formula & symmetry & case & functional & typical distance from In to the nearest In [Å] & typical distance from In to the nearest Rh [Å] & typical distance from Rh to the nearest Rh [Å] \\
\hline
Rh & Fm-3m & randomly placed In atoms on Rh sites, 12.0 per 100 lattice sites & DFT-PBEsol & 2.90 & 2.69 & 2.63 \\